transition-state theory on HSE06-D3(BJ)//r²SCAN+rVV10 predicts that the reaction O-H* + Ru(EtCp)2 → O-Ru(EtCp)* + EtCpH (Ru(EtCp)2 = bis(ethylcyclopentadienyl)ruthenium) at a full inhibitor layer of 2,2,6,6-tetramethyl-3,5-heptanedione (enol) (bound by Hthd + OH* → C11H19O2* + H2O; 1.4 per nm²) on amorphous SiO2 with 4.1 OH per nm² (1.45 nm² cell, gas at 10 Pa) (remark: not checked against measurements; one patch of a glass that a learned potential made; the reference layer relaxed to a lower form; the slab has a lower form; with estimated vibrations) has a log10 of the net rate per site in s⁻¹, ignoring competing reactions (150 °C) of -35.3 and a log10 of the net rate per site in s⁻¹, ignoring competing reactions (250 °C) of -29.1.

transition-state theory on r²SCAN+rVV10 gives the reaction Ru(EtCp)2 → C14H17Ru* + H* (by C-H scission; Ru(EtCp)2 = bis(ethylcyclopentadienyl)ruthenium) at a full inhibitor layer of butanethiol (bound by BuSH → C4H9S* + ½ H2; 6.1 per nm²), less one molecule per cell, on bare W(110) surface (surface cell area 1.48 nm², p = 10 Pa) (remark: not checked against measurements; an unconfirmed saddle; assumes that the H is carried off; the reference layer relaxed to a lower form; with estimated vibrations) a log10 of the net rate per site in s⁻¹, ignoring competing reactions (150 °C) of -10.4, a log10 of the net rate per site in s⁻¹, ignoring competing reactions (250 °C) of -8.8 and a log10 of the net rate per site in s⁻¹, ignoring competing reactions (350 °C) of -7.6.

transition-state theory on optB88-vdW//r²SCAN+rVV10 gives the reaction [C4H9S]* + MoO2Cl2 → Cl* + [C4H9S]MoO2Cl at a full inhibitor layer of butanethiol (bound by BuSH + OH* → C4H9S* + H2O; 3.8 per nm²) on m-HfO2(-111) with surface hydroxyls present as bridging OH (2.3 nm⁻²) and terminal OH (2.3 nm⁻²) (surface cell area 1.31 nm², p = 10 Pa) (remark: not checked against measurements; a higher saddle may lie on the way; in the adsorbed product the ligand only bridges to the surface; no saddle was found; the products lie above the transition state; with estimated vibrations) a log10 of the net rate per site in s⁻¹, ignoring competing reactions (250 °C) of 0.4, a log10 of the net rate per site in s⁻¹, ignoring competing reactions (400 °C) of 1.5 and a log10 of the net rate per site in s⁻¹, ignoring competing reactions (550 °C) of 2.2.

transition-state theory on r²SCAN+rVV10 gives the reaction Ru(tmm)(CO)3 → Ru(CO)3* + tmm* (Ru(tmm)(CO)3 = tricarbonyl(trimethylenemethane)ruthenium) at a full inhibitor layer of (dimethylamino)trimethylsilane (bound by SiMe3(NMe2) → SiC5H14N* + ½ H2; 1.9 per nm²), less one molecule per cell, on bare Cu(110) surface (surface cell area 1.08 nm², p = 10 Pa) (remark: not checked against measurements; from a constrained structure, not a true saddle; the product can fall back, so it assumes a further step that takes 1 s; with estimated vibrations) a log10 of the net rate per site in s⁻¹, ignoring competing reactions (150 °C) of 2.6, a log10 of the net rate per site in s⁻¹, ignoring competing reactions (250 °C) of 3.2 and a log10 of the net rate per site in s⁻¹, ignoring competing reactions (350 °C) of 2.8.

transition-state theory on r²SCAN+rVV10 predicts that the reaction [C6H6N]* + LaCp3 → C5H5* + [C6H6N]La(C5H5)2 (LaCp3 = tris(cyclopentadienyl)lanthanum) at a full inhibitor layer of aniline (bound by aniline → C6H6N* + ½ H2; 4.5 per nm²) on pristine (100) surface of TiN (surface cell area 1.78 nm², p = 10 Pa) (remark: not checked against measurements; an inhibitor lifts off the surface, over an unknown barrier; from a constrained structure, not a true saddle; its electronic state is in doubt; the final products' energy is unknown; with estimated vibrations) has a log10 of the net rate per site in s⁻¹, ignoring competing reactions (150 °C) of -27.7, a log10 of the net rate per site in s⁻¹, ignoring competing reactions (250 °C) of -22.6 and a log10 of the net rate per site in s⁻¹, ignoring competing reactions (350 °C) of -19.2.

transition-state theory on optB88-vdW//r²SCAN+rVV10 predicts that the reaction [C6H5N]H* + Ru(acac)3 → [C6H5N]Ru(acac)2* + Hacac (Ru(acac)3 = tris(acetylacetonato)ruthenium) at a full inhibitor layer of aniline (bound by aniline → C6H6N* + ½ H2; 1.9 per nm²) on bare Ru(0001) surface (surface cell area 1.57 nm², p = 10 Pa) (remark: not checked against measurements; the top may be a constrained point on the way into the layer; with estimated vibrations) has a log10 of the net rate per site in s⁻¹, ignoring competing reactions (150 °C) of 0.9, a log10 of the net rate per site in s⁻¹, ignoring competing reactions (250 °C) of -0.7 and a log10 of the net rate per site in s⁻¹, ignoring competing reactions (350 °C) of -1.7.